{"formula": "aluminum nitride", "sg": "P6₃mc, #186", "case": "threading dislocation of pure edge character (Burgers vector a), 1/3⟨11-20⟩(11̄00) slip system, dislocation line along [0001], lowest-energy core configuration found, dipole supercell with cores 16 Å apart", "xc": "HSE06 on r²SCAN geometries", "remark": "this method missed its lab check", "highest occupied level relative to the bulk VBM, over both cores (bulk band gap 5.59 eV) [eV]": 0.52, "lowest unoccupied state above the bulk valence band maximum, over both dislocation cores, for a bulk band gap of 5.59 eV [eV]": 4.50}
{"formula": "gallium phosphide", "sg": "F4̄3m, #216", "case": "non-dissociated 60° dislocation, Burgers vector 1/2⟨110⟩, line along ⟨110⟩, glide plane (111), core structure: glide set, with a 5/7 ring and a single period, dipole array with cores 19 Å apart", "xc": "HSE06 on r²SCAN geometries", "remark": "this method missed its lab check", "highest occupied level relative to the bulk VBM, over both cores (bulk band gap 2.23 eV) [eV]": 0.28, "lowest unoccupied state above the bulk valence band maximum, over both dislocation cores, for a bulk band gap of 2.23 eV [eV]": 1.51}
{"formula": "GaN", "sg": "P63mc", "case": "threading edge (a-type) dislocation, Burgers vector 1/3⟨11-20⟩, line along [0001], glide plane (1-100), core structure: 5/7 ring, dipole array with cores 17 Å apart", "xc": "dielectric-dependent r²SCAN hybrid on r²SCAN geometries", "remark": "the same calculation in HSE06 missed its lab check", "energy of the highest occupied state above the bulk valence band maximum, for a bulk band gap of 3.7 eV [eV]": 1.30, "lowest empty electronic level referenced to the bulk E_v (E_g,bulk = 3.7 eV) [eV]": 3.50}
{"formula": "aluminum arsenide", "sg": "F4̄3m, #216", "case": "Shockley partial of 90° character, Burgers vector 1/6⟨112⟩, line along ⟨110⟩, glide plane (111), core structure: glide set, with the double-period reconstruction, dipole array with cores 20 Å apart", "xc": "r²SCAN", "remark": "the same calculation in HSE06 missed its lab check", "highest occupied level relative to the bulk VBM, over both cores (bulk band gap 1.81 eV) [eV]": 0.78, "lowest unoccupied state above the bulk valence band maximum, over both dislocation cores, for a bulk band gap of 1.81 eV [eV]": 1.29}
{"formula": "zinc telluride", "sg": "F4̄3m, #216", "case": "Shockley partial of 90° character, Burgers vector b = 1/6⟨112⟩, ξ = ⟨110⟩, glide on (111), lowest-energy core configuration among those tried, dipole supercell, d_core–core = 20 Å", "xc": "r²SCAN", "remark": "the same calculation in HSE06 missed its lab check; the cell has little or no gap, so it may not be converged; bands overlap or are partly filled", "highest occupied level relative to the bulk VBM, over both cores (bulk band gap 1.8 eV) [eV]": 0.70, "lowest unoccupied state above the bulk valence band maximum, over both dislocation cores, for a bulk band gap of 1.8 eV [eV]": 0.70}
{"formula": "BN", "sg": "F-43m", "case": "30° Shockley partial, Burgers vector 1/6⟨112⟩, line along ⟨110⟩, glide plane (111), lowest core structure found, dipole array with cores 12 Å apart", "xc": "r²SCAN", "remark": "the same calculation in HSE06 missed its lab check; the cell has little or no gap, so it may not be converged; bands overlap or are partly filled", "highest occupied level relative to the bulk VBM, over both cores (bulk band gap 5.0 eV) [eV]": 2.00, "lowest unoccupied state above the bulk valence band maximum, over both dislocation cores, for a bulk band gap of 5.0 eV [eV]": 1.98}
{"formula": "BAs", "sg": "F-43m", "case": "90° Shockley partial, Burgers vector 1/6⟨112⟩, line along ⟨110⟩, glide plane (111), core structure: glide set, with the single-period reconstruction, dipole array with cores 16 Å apart", "xc": "r²SCAN", "remark": "the same calculation in HSE06 missed its lab check; the cell has little or no gap, so it may not be converged; bands overlap or are partly filled", "highest occupied level relative to the bulk VBM, over both cores (bulk band gap 1.4 eV) [eV]": 0.07, "lowest unoccupied state above the bulk valence band maximum, over both dislocation cores, for a bulk band gap of 1.4 eV [eV]": 0.06}
{"formula": "silicon carbide", "sg": "F4̄3m, #216", "case": "90° Lomer dislocation, Burgers vector 1/2⟨110⟩, line along ⟨110⟩, glide plane (001), core structure: 5/7 ring, dipole array with cores 15 Å apart", "xc": "r²SCAN", "remark": "the same calculation in HSE06 missed its lab check; the crystal between the cell's cores is strongly sheared", "highest occupied level relative to the bulk VBM, over both cores (bulk band gap 1.72 eV) [eV]": 0.34, "lowest unoccupied state above the bulk valence band maximum, over both dislocation cores, for a bulk band gap of 1.72 eV [eV]": 1.66}
{"formula": "zinc selenide", "sg": "F4̄3m, #216", "case": "non-dissociated 60° dislocation, Burgers vector 1/2⟨110⟩, line along ⟨110⟩, glide plane (111), core structure: glide set, with a 5/7 ring and a single period, dipole array with cores 20 Å apart", "xc": "dielectric-dependent r²SCAN hybrid on r²SCAN geometries", "remark": "the same calculation in HSE06 missed its lab check", "highest occupied level relative to the bulk VBM, over both cores (bulk band gap 2.83 eV) [eV]": 1.22, "lowest unoccupied state above the bulk valence band maximum, over both dislocation cores, for a bulk band gap of 2.83 eV [eV]": 2.12}
{"formula": "gallium antimonide", "sg": "F4̄3m, #216", "case": "90° Lomer dislocation, Burgers vector 1/2⟨110⟩, line along ⟨110⟩, glide plane (001), core structure: 5/7 ring, dipole array with cores 22 Å apart", "xc": "r²SCAN", "remark": "the same calculation in HSE06 missed its lab check; the cell has little or no gap, so it may not be converged; the crystal between the cell's cores is strongly sheared; bands overlap or are partly filled", "highest occupied level relative to the bulk VBM, over both cores (bulk band gap 0.42 eV) [eV]": 0.19, "lowest unoccupied state above the bulk valence band maximum, over both dislocation cores, for a bulk band gap of 0.42 eV [eV]": 0.19}
{"formula": "Ge", "sg": "Fd-3m", "case": "perfect screw dislocation, Burgers vector 1/2⟨110⟩, line along ⟨110⟩, core structure: shuffle set, in the middle of a six-membered ring, dipole array with cores 19 Å apart", "xc": "r²SCAN", "remark": "the same calculation in HSE06 missed its lab check; the cell has little or no gap, so it may not be converged; bands overlap or are partly filled", "energy of the highest occupied state above the bulk valence band maximum, for a bulk band gap of 0.34 eV [eV]": 0.09, "lowest empty electronic level referenced to the bulk E_v (E_g,bulk = 0.34 eV) [eV]": 0.08}
{"formula": "GaAs", "sg": "F-43m", "case": "perfect 60° dislocation, Burgers vector 1/2⟨110⟩, line along ⟨110⟩, glide plane (111), core structure: Ga core: glide set, with a 5/7 ring and a single period; As core: glide set, with a 5/7 ring and its core atoms paired along the line, dipole array with cores 20 Å apart", "xc": "r²SCAN", "remark": "the same calculation in HSE06 missed its lab check", "highest occupied level relative to the bulk VBM, over both cores (bulk band gap 0.96 eV) [eV]": 0.30, "lowest unoccupied state above the bulk valence band maximum, over both dislocation cores, for a bulk band gap of 0.96 eV [eV]": 0.69}